HSE06 gives cobalt at an interstitial site in beta-molybdenum disilicide (P6222, No. 180) a distance from the Co atom to its nearest neighbour, Si (charge -1) of 2.01 Å. r2SCAN gives interstitial Co in 3C-SiC (F-43m) a distance from the Co atom to its nearest neighbour, Si (charge +3) of 2.10 Å, a distance from the Co atom to its nearest neighbour, Si (charge +2) of 2.09 Å, a distance from the Co atom to its nearest neighbour, C (charge +1) of 1.82 Å and a distance from the Co atom to its nearest neighbour, C (charge -1) of 2.00 Å. HSE06 predicts that cobalt at an interstitial site in diamond cubic silicon has a distance from the Co atom to its nearest neighbour, Si (charge +1) of 2.39 Å and a distance from the Co atom to its nearest neighbour, Si (charge 0) of 2.35 Å.